{"compound": "Mo", "space_group": "Im-3m", "system": "Cu-C pair (Cu on Mo's site and interstitial C), 108-site supercell", "method": "PBEsol on rescaled r2SCAN geometries", "remark": "not checked against measurements; the interaction reaches far, so further shells and periodic images may matter", "binding energy Eb in the most energetically favorable arrangement identified (positive values indicate attraction) [eV]": 0.807}